Calculated properties

Crystal; System; Functional; Remark; Result
H-capped Si(100)-(2×1) dimer surface, one H per dimer atom, after Cl substitution of 5.1 H per square nanometre; lateral cell area of 1.18 nm²; HSE06//r²SCAN+rVV10; r2SCAN+rVV10 missed its lab check on level shifts; "highest occupied energy level of the slab with respect to vacuum -6.38 eV; LUMO energy of the slab with respect to the vacuum level -4.61 eV"
α-cristobalite SiO2(101) with 4.9 single silanols per nm²; etch step (*O)SiF3 + H2O(g) → *OH + SiF3(OH)(g) (H2O breaking the last Si-O back bond), 1.63 nm² cell; r²SCAN+rVV10; -; "highest occupied orbital energy of the initial slab on the absolute vacuum scale -8.28 eV; E_LUMO − E_vac of the slab before reaction -1.60 eV; change in outward dipole moment per cell from the initial surface to the transition state -0.33 e Å"
NH2/NH-terminated β-Si3N4(10-10) (4.5 NH2/nm², 4.5 NH/nm²); etch step (*N)3Si(NH2) + HF(g) + H2O(g) → (*N)3SiF + H2O(g) + NH3(g) (HF replacing NH2, with H2O as the proton's relay), periodic slab with a lateral area of 1.32 nm²; r²SCAN+rVV10; -; "highest occupied orbital energy of the initial slab on the absolute vacuum scale -4.84 eV; E_LUMO − E_vac of the slab before reaction -0.72 eV; highest occupied orbital energy ε_HOMO of the slab relative to E_vac (post-step, any volatile product removed) -4.99 eV; E_LUMO of the reacted slab (E_vac = 0, any gas product removed) -0.77 eV"
Ge(100) (clean, p(2×2), buckled dimers); etch step ClF3(g) → ClF2 (on 1 Ge) + F (on 1 Ge) (ClF3 breaking its Cl-F bond), periodic slab with a lateral area of 1.28 nm²; r²SCAN+rVV10; its k-points omit Γ, so the gap may be too wide; "highest occupied orbital energy of the initial slab on the absolute vacuum scale -4.99 eV; E_LUMO − E_vac of the slab before reaction -4.58 eV"